{"formula": "ordered Zr0.125Ti0.875N", "sg": "Fm-3m", "case": "dilute O_{N}", "xc": "DFT (r2SCAN)", "remark": "with a chemical potential of -2.92 eV for the replaced atom", "E_sol relative to the pure solute element [eV]": -4.68}
{"formula": "MAX-phase AlCr2C", "case": "dilute limit of W doping", "xc": "DFT (r2SCAN)", "remark": "it replaces Cr; with a chemical potential of -0.06 eV for the replaced atom", "E_sol relative to the pure solute element [eV]": 0.20}
{"formula": "Co2B", "sg": "I4/mcm", "case": "dilute limit of Au doping", "xc": "DFT (r2SCAN)", "remark": "it replaces Co; with a chemical potential of 0.0 eV for the replaced atom", "E_sol relative to the pure solute element [eV]": 2.39}
{"formula": "NbAs", "sg": "I41md", "case": "dilute limit of Sn doping", "xc": "DFT (r2SCAN)", "remark": "it replaces As; with a chemical potential of -1.25 eV for the replaced atom", "E_sol relative to the pure solute element [eV]": 1.16}
{"formula": "Rh5NiMg2B2", "sg": "P4/mbm", "case": "dilute limit of Cr doping", "xc": "DFT (r2SCAN)", "remark": "it replaces Ni; with a chemical potential of -0.33 eV for the replaced atom", "E_sol relative to the pure solute element [eV]": -0.44}
{"formula": "Cu2GeTe3", "sg": "Imm2", "case": "dilute Ga solute", "xc": "r²SCAN+rVV10", "remark": "it replaces Ge; with a chemical potential of -0.14 eV for the replaced atom", "E_sol relative to the pure solute element [eV]": -1.14}
{"formula": "CaF2-type CoSi2", "case": "dilute limit of W doping", "xc": "DFT (r2SCAN)", "remark": "it replaces Si; with a chemical potential of -0.25 eV for the replaced atom", "E_sol relative to the pure solute element [eV]": 0.74}
{"formula": "rutile RuO2", "case": "dilute limit of Cu doping", "xc": "DFT (r2SCAN)", "remark": "it replaces Ru; with a chemical potential of -1.38 eV for the replaced atom", "E_sol relative to the pure solute element [eV]": 0.28}
{"formula": "CoMnGe", "sg": "P3m1", "case": "dilute limit of Hf doping", "xc": "DFT (r2SCAN)", "remark": "it replaces Mn; with a chemical potential of -0.31 eV for the replaced atom", "E_sol relative to the pure solute element [eV]": -0.84}
{"formula": "YB12", "sg": "Fm-3m", "case": "dilute vanadium substituting for yttrium", "xc": "DFT (r2SCAN)", "remark": "with a chemical potential of -3.45 eV for the replaced atom", "E_sol relative to the pure solute element [eV]": 0.48}
{"formula": "bcc Mo", "case": "dilute limit of Ca doping", "xc": "DFT (r2SCAN)", "remark": "it replaces Mo", "E_sol relative to the pure solute element [eV]": 2.74, "solution enthalpy at the solid solubility limit [eV]": 2.74, "solute-induced volume change [Å³ per solute atom]": 5.6, "strongest solute–vacancy binding energy among neighboring sites [eV]": 0.62}
{"formula": "Ni2HfSb", "sg": "P63/mmc", "case": "dilute Pt solute", "xc": "DFT (r2SCAN)", "remark": "it replaces Ni; with a chemical potential of -0.07 eV for the replaced atom", "E_sol relative to the pure solute element [eV]": -0.50}
{"formula": "TiHf2N2", "sg": "C2/m", "case": "dilute limit of Zr doping", "xc": "DFT (r2SCAN)", "remark": "it replaces Hf; with a chemical potential of -0.37 eV for the replaced atom", "E_sol relative to the pure solute element [eV]": -0.46}
{"formula": "L12 TiAl3", "sg": "Pm-3m", "case": "dilute Sn solute", "xc": "DFT (r2SCAN)", "remark": "it replaces Al; with a chemical potential of -0.22 eV for the replaced atom", "E_sol relative to the pure solute element [eV]": 1.12}
{"formula": "CrNiP", "sg": "Pnma", "case": "dilute Mn solute", "xc": "DFT (r2SCAN)", "remark": "it replaces Cr; with a chemical potential of -0.87 eV for the replaced atom", "E_sol relative to the pure solute element [eV]": -0.99}
{"formula": "Mo2C", "sg": "Pbcn", "case": "dilute O_{C}", "xc": "DFT (r2SCAN)", "remark": "with a chemical potential of -0.4 eV for the replaced atom", "E_sol relative to the pure solute element [eV]": -1.27}
{"formula": "CoWP", "sg": "Pnma", "case": "dilute limit of Ta doping", "xc": "DFT (r2SCAN)", "remark": "it replaces W; with a chemical potential of 0.0 eV for the replaced atom", "E_sol relative to the pure solute element [eV]": -1.13}
{"formula": "LaNi2Al3", "sg": "Cmcm", "case": "dilute Si solute", "xc": "DFT (r2SCAN)", "remark": "it replaces Al; with a chemical potential of -0.96 eV for the replaced atom", "E_sol relative to the pure solute element [eV]": -1.24}
{"formula": "InCu2Pd5Ca2", "sg": "P4/mbm", "case": "dilute limit of W doping", "xc": "DFT (r2SCAN)", "remark": "it replaces In; with a chemical potential of -0.93 eV for the replaced atom", "E_sol relative to the pure solute element [eV]": 2.80}
{"formula": "L12 Al3Sc", "case": "dilute limit of Hf doping", "xc": "DFT (r2SCAN)", "remark": "it replaces Sc; with a chemical potential of -1.92 eV for the replaced atom", "E_sol relative to the pure solute element [eV]": -1.76}
{"formula": "low-temperature Al11Mn4", "case": "dilute limit of Ta doping", "xc": "DFT (r2SCAN)", "remark": "it replaces Mn; with a chemical potential of -0.59 eV for the replaced atom", "E_sol relative to the pure solute element [eV]": 0.06}
{"formula": "Pt3Ni", "sg": "P4/mmm", "case": "dilute limit of Cu doping", "xc": "DFT (r2SCAN)", "remark": "it replaces Pt; with a chemical potential of -0.03 eV for the replaced atom", "E_sol relative to the pure solute element [eV]": -0.26}
{"formula": "Sn2Cu4Sr", "sg": "I4/mcm", "case": "dilute limit of Hf doping", "xc": "DFT (r2SCAN)", "remark": "it replaces Sr; with a chemical potential of -1.68 eV for the replaced atom", "E_sol relative to the pure solute element [eV]": 0.69}
{"formula": "TaHf5C6", "sg": "C2/m", "case": "dilute limit of S doping", "xc": "DFT (r2SCAN)", "remark": "it replaces C; with a chemical potential of -1.38 eV for the replaced atom", "E_sol relative to the pure solute element [eV]": -1.48}